ZnCu₂Sc (Fm3̄m, No. 225), at the lattice parameters of ScAu₂Zn by optB88-vdW -> density of states N(E) averaged over approximately EF ± 0.2 eV 0.783 states/eV per atom, mean Fermi velocity ⟨vF⟩ 4.359 10⁵ m/s
Y2Mn4SnSi3 (Amm2) by r²SCAN -> density of states N(E) averaged over approximately EF ± 0.2 eV 0.530 states/eV per atom, spin polarization near the Fermi level -15.90 %, maximum local spin moment 2.560 μB
CoNi2Ga (P4/mmm) by LAK -> density of states N(E) averaged over approximately EF ± 0.2 eV 0.562 states/eV per atom, mean Fermi velocity ⟨vF⟩ 3.323 10⁵ m/s, spin polarization near the Fermi level -37.62 %, maximum local spin moment 1.893 μB
ZnPtCoZr (F4̄3m, No. 216), at the lattice parameters of ZrCoNiZn by r²SCAN -> density of states N(E) averaged over approximately EF ± 0.2 eV 0.282 states/eV per atom, mean Fermi velocity ⟨vF⟩ 4.954 10⁵ m/s, spin polarization near the Fermi level 88.32 %, maximum local spin moment 1.257 μB
MoSi2-type Au2Al (I4/mmm) by LDA -> density of states N(E) averaged over approximately EF ± 0.2 eV 0.233 states/eV per atom, mean Fermi velocity ⟨vF⟩ 11.58 10⁵ m/s
Cu3Au-type CdPt₃ by HSE -> density of states N(E) averaged over approximately EF ± 0.2 eV 0.726 states/eV per atom, mean Fermi velocity ⟨vF⟩ 5.384 10⁵ m/s
CsCl-type CoSi, -2.25% (001) biaxial strain, out-of-plane dimension fixed by GGA-PBEsol -> density of states N(E) averaged over approximately EF ± 0.2 eV 0.831 states/eV per atom, mean Fermi velocity ⟨vF⟩ 2.756 10⁵ m/s, spin polarization near the Fermi level -46.20 %, maximum local spin moment 0.411 μB, strain energy 13.95 meV atom⁻¹, mean biaxial stress (tension positive) -10.64 GPa
PtBiTe (Pmn21), on the lattice of PtSbTe by r²SCAN -> density of states N(E) averaged over approximately EF ± 0.2 eV 0.492 states/eV per atom
ordered LaAl₀.₂₅Ga₀.₇₅ (Cm, No. 8), (001) biaxial strain, ε = -2% by r²SCAN -> density of states N(E) averaged over approximately EF ± 0.2 eV 0.734 states/eV per atom, strain energy 6.150 meV atom⁻¹, mean biaxial stress (tension positive) -1.757 GPa
GaV (Cmcm, No. 63) by r2SCAN+SOC -> density of states N(E) averaged over approximately EF ± 0.2 eV 0.472 states/eV per atom, mean Fermi velocity ⟨vF⟩ 2.960 10⁵ m/s
VHfS₂Te₂ (P3̄m1, No. 164), at the lattice parameters of HfSnS₂Te₂ by r2SCAN+rVV10 -> density of states N(E) averaged over approximately EF ± 0.2 eV 0.668 states/eV per atom, spin polarization near the Fermi level 84.04 %, maximum local spin moment 1.700 μB
IrDySi₃ (I4mm, No. 107) by LDA+U -> density of states N(E) averaged over approximately EF ± 0.2 eV 0.336 states/eV per atom, spin polarization near the Fermi level -18.78 %, maximum local spin moment 4.912 μB [experiment: ordered moment = 8.7 μB (for Dy, average moment, incommensurate modulated structure, 161Dy Mossbauer)]